Simulation summary

With DFT (PBEsol), we obtain for a MgHg2Zn2Se5(100) slab (I-4m2, tetragonal) (thickness t = 4.2 Å) an ionization energy of 5.56 eV.

Calculations on CsHO (Pnma, orthorhombic) with DFT-LDA (remark: doubtful: it includes the strain energy of another functional's geometry) yield a formation energy of -1.54 eV per atom. Experiment gives CsHO (II) a formation enthalpy of -407 kJ/mol, or -1.41 eV/atom.

Calculations on a neutral barium vacancy (V_Ba) in BaLaTe2 (R3m, rhombohedral) (relative to the pure elements, supercell of 28 atoms) with PET-OMat-S (machine-learned potential) yield a formation energy of 1.52 eV.

Calculations on a neutral tellurium-on-mercury antisite (Te_Hg) (site 2 of 5) in CdHg5STe5 (Cm, monoclinic) (36-site supercell) with DFT (PBEsol) yield a calculated gap between filled and empty levels of 0.039 eV.

With hybrid DFT (HSE06), we obtain for a neutral copper vacancy (V_Cu) in CuGa2Te4 (I-42m, tetragonal) (relative to the pure elements, supercell of 35 atoms) (remark: doubtful: it includes the strain energy of another functional's geometry) a formation energy of 0.21 eV.

Calculations on a neutral Cd interstitial in EuCd2Sb2 (P-3m1) (30-atom cell) with DFT (PBEsol) (remark: doubtful) yield a density of states within about 0.4 eV of the Fermi level of 0.828 states/eV per atom.

With DFT (PBEsol), we obtain for neutral carbon at an interstitial site (C_i) in ZrRh6Ge4 (P-6m2, hexagonal) (relative to the pure elements, supercell of 33 atoms) a formation energy of 1.79 eV.

With MN12-L, we obtain for Ti3TaNb2Ru6 (P-3m1, trigonal) a density of states within about 0.4 eV of the Fermi level of 0.786 states/eV per atom.

Calculations on SiO2 (silicon(IV) oxide) (Pmma, orthorhombic) with GW (G0W0 from r2SCAN) yield a calculated widest gap near the Fermi level of 8.697 eV and a calculated gap between filled and empty levels of 8.697 eV. As measured, SiO2 (phase not stated) has a band gap of 9.0 eV (indirect).

Calculations on a Co4PdNi(11-20) slab (P3m1, trigonal) (thickness t = 3.8 Å) with DFT (PBEsol) yield a magnetic moment of 1.42 μB per atom.

With HSEsol, we obtain for SrMgBi2 (I4/mmm) a calculated band gap of 0.00 eV.

Calculations on a neutral Sc vacancy (6-fold site) in Sc5NCl8 (C2/m) (28-atom cell, from the pure elements) with hybrid DFT (HSE06) (remark: doubtful: it includes the strain energy of another functional's geometry) yield a formation energy of 1.09 eV.